Within DFT-r2SCAN, a neutral Ge vacancy (4-fold site) in Ge4SnSiN8 [R3m] (28-atom cell, from the pure elements) (remark: doubtful: it includes the strain energy of another functional's geometry) is found to have a formation energy of 8.26 eV.
Within DFT-PBE, PbPd2As2 [P4/nmm] is found to have a lattice parameter along the a axis of 4.417 Å, a lattice constant c of 10.44 Å, a density of 9.291 g/cm3, an average nearest-neighbor distance of 2.697 Å and a shortest interatomic distance of 2.516 Å.
Within DFT-PBEsol, a (11$\bar{2}$0)-oriented Ca$_3$S$_2$Se surface [P$\bar{6}$m2, No. 187] (film thickness 10.0 Å) is found to have an electron affinity (EA) of 2.47 eV.
a (001)-oriented In$_2$B surface [Pnnm, No. 58] (film thickness 7.6 Å) was studied in PBE+D4, where its workfunction equals 3.92 eV.
a (010)-oriented MoHf surface [Cmmm, No. 65] (film thickness 7.4 Å) was studied in DFT-PBE, where its density of states within about 0.2 eV of the Fermi energy equals 1.305 states/eV per atom.
Within PBE+D3(BJ), a two-dimensional (2D) nanosheet of WNbS$_3$Se [C2/m, No. 12] (1L nanosheet) (remark: doubtful) is found to have a workfunction of 5.61 eV.
a (11$\bar{2}$0)-oriented B$_2$NP surface [P3m1, No. 156] (film thickness 8.6 Å) was studied in DFT-r2SCAN, where its ionization potential (IP) equals 4.80 eV.
Within DFT-PBEsol, HfZr2CN2 [P3m1] is found to have a density of states within about 0.4 eV of the Fermi energy of 0.277 states/eV per atom, a shear modulus (VRH average) of 176.0 GPa, a modulus of elasticity (Hill average) of 431.9 GPa, a C$_{11}$ of 491.6 GPa, a C$_{12}$ of 137.1 GPa and a C$_{13}$ of 164.4 GPa.
Within PET-OMat-S (machine-learned potential), Sn$_2$Au$_2$CuAg [Immm, No. 71] is found to have a heat of formation of -0.10 eV per atom.
Within DFT-PBEsol, a (001)-oriented delta′-Ti$_2$N surface (film thickness 4.4 Å) is found to have a γ$_{surf}$ of 1.96 J/m2.
Within DFT-PBEsol, the (11-20) surface of MgZnTe2 [R3m] (6.6 Å film) is found to have a γ$_{surf}$ of 0.35 J/m2.
Within DFT-PBEsol, ordered In$_{0.5}$Al$_{0.5}$Sb [R3m, No. 160] is found to have a V/N of 32.2 A^3/atom.